At the SOGGA level, the (10-11) surface of LiCo6Ge6 [P6/mmm] (3.7 Å film) shows an electron work function of 4.6 eV.
At the LC-ωPBE level, Ca4Al6O13 [I-43m] shows a calculated largest energy gap near the Fermi level of 10.97 eV and a calculated HOMO-LUMO energy gap ΔEHL of 10.97 eV.
According to r2SCAN meta-GGA, the (001) surface of NbIrB3 [Cmcm] (6.3 Å film) has an electron work function of 5.1 eV.
According to HSE06 hybrid DFT, Mo_Ta in monoclinic Ti3Ta2C4 [C2/m] (1 in 6) has a N(E) within ~0.4 eV of EF of 0.268 states/eV per atom.
At the MS-B86bl level, N_O (site 4 of 4) in monoclinic Sc2TaNbO8 [C2] (1 in 32) (remark: doubtful: it includes the strain energy of another functional's geometry) shows an energy of substitution of 5.2 eV.
At the HSE06 hybrid DFT level, Y8As4P3S [R-3m] shows a N(E) within ~0.4 eV of EF of 0.144 states/eV per atom.
According to HISS, the (110) surface of Sc5Ru4Rh [P4/mmm] (9.0 Å film) (remark: doubtful: it includes the strain energy of another functional's geometry) has a γ_surf of 2.1 J m-2.
At the DFT (PBEsol) level, a rhombohedral Mn3Fe2Co2(11-20) slab [R3m] (3.6 Å film) (remark: doubtful) shows a magnetization M of 1.5 Bohr magnetons per atom.
According to MACE-MPA-0 (machine-learned potential), Fe_Zn in orthorhombic MgCdZnSe3 [Imm2] (1 in 5) has an energy of substitution of 1.6 eV.
According to r2SCAN meta-GGA, In_Sc in tetragonal ScZrS [P4/nmm] (1 in 8) has an energy of substitution of 2.3 eV.
According to r2SCAN meta-GGA, Cu_Ag in monoclinic SrScAgTe3 [P21/m] (1 in 4) has an energy of substitution of 0.1 eV.
At the N12-SX level, a free-standing 2D crystal of orthorhombic InPbClI2 [Cmcm] (2 layers) shows a valence band maximum below the vacuum level of 5.7 eV.
According to DFT-LDA, ZrPtSe2Te2 [P3m1] has a N(E) within ~0.4 eV of EF of 0.251 states/eV per atom.
At the r2SCAN+SOC level, the (10-10) surface of SrPd2Ga [P63/mmc] (11.3 Å film) shows an electron work function of 3.3 eV.
At the HSE06 hybrid DFT level, Sb_Si in orthorhombic Ge8SiC [Imm2] (1 in 5) shows a N(E) within ~0.4 eV of EF of 0.098 states/eV per atom.
According to r2SCAN meta-GGA, orthorhombic Au6Ag2Ge [Cmmm] has a cell parameter a of 7.994 angstrom, a b-axis lattice constant of 14.19 angstrom, a unit-cell parameter c of 2.841 angstrom, a volumetric mass density of 15.15 g/cm³, a nearest-neighbor distance averaged over all atoms of 2.741 angstrom and a shortest interatomic contact of 2.698 angstrom.
At the r2SCAN+SOC level, Cu_Pd in tetragonal ZrPd2Au [I4/mmm] (1 in 16) shows a N(E) within ~0.4 eV of EF of 0.345 states/eV per atom.
According to r2SCAN meta-GGA, orthorhombic CaSn4Se6 [Cmm2] has a N(E) within ~0.4 eV of EF of 0.376 states/eV per atom.
At the HISS level, a (110)-oriented surface of cubic K2NiF6 (potassium hexafluoronickelate(IV)) [Fm-3m] (5.7 Å film) shows a calculated bandgap energy of 5.7 eV.
According to HSEsol, tetragonal LaNi4Si2 [I4/mcm] has a calculated bandgap energy of 0.0 eV.
At the r2SCAN meta-GGA level, the (110) surface of Pt3Sb2 [Ibam] (16.7 Å film) shows a N(E) within ~0.2 eV of EF of 0.367 states/eV per atom.
At the HSE06 hybrid DFT level, Ag_Au in tetragonal Pd2NiAu [P4/mmm] (25% Ag) shows a N(E) within ~0.4 eV of EF of 0.316 states/eV per atom, a spin polarisation near the Fermi level of -39.29 %, a total spin magnetic moment of the cell of 6.973 μB and a highest spin moment of any atom of 1.466 μB.
According to DFT-LDA, a (100)-oriented surface of orthorhombic Li2SnO3 (lithium stannate) [Cmc21] (10.1 Å film) (remark: doubtful: it includes the strain energy of another functional's geometry) has a γ_surf of 0.7 J m-2.
According to DFT (PBEsol), a (100)-oriented film of Ca6GaAl (about 13 Å thick ({110} on the underlying tetragonal axes)) has an electron work function of 3.0 eV.
At the HISS level, La4ZnAl2 [R-3m] shows a calculated bandgap energy of 0.0 eV.
According to TM, a sheet of LiScI4 [C2/m] (4 layers) has an electron affinity χ of 4.5 eV.
At the PET-MAD-S 1.6 (machine-learned potential) level, an orthorhombic Ra2AuO3(100) slab [Immm] (7.7 Å film) shows a γ_surf of 0.8 J m-2.
According to r2SCAN meta-GGA, Sc3ZnO [P63/m] has a N(E) within ~0.4 eV of EF of 0.778 states/eV per atom.
At the HSE06+D3(BJ) level, a free-standing 2D crystal of monoclinic HfTa2Se6 [C2/m] (1 layer) shows a calculated bandgap energy of 0.0 eV.
At the v2-sregTM level, tetragonal KCuC2 [P4/mmm] shows an electron band mass of 0.55 m₀.
According to MACE-MPA-0 (machine-learned potential), Hf_Zn^× (site 3 of 4) in monoclinic HfZr2NbZn8 [Cm] (36-atom cell, from the pure elements) has a formation energy of 0.8 eV.
At the DFT-LDA level, a rhombohedral ZnInF6(11-20) slab [R-3] (7.9 Å film) (remark: doubtful: it includes the strain energy of another functional's geometry) shows a γ_surf of 0.7 J m-2.